Simulation summary

| crystal | symmetry | case | theory | remark | result |
|---|---|---|---|---|---|
| NiCaAsN | P4/nmm | - | BEEF-vdW | doubtful: it includes the strain energy of another functional's geometry | formation energy from the elements -0.61 eV atom⁻¹ |
| Cu4Co3 | I4mm | (100) face, 3.7 Å thick | DFT (r2SCAN) | - | net spin moment 0.83 μB/atom |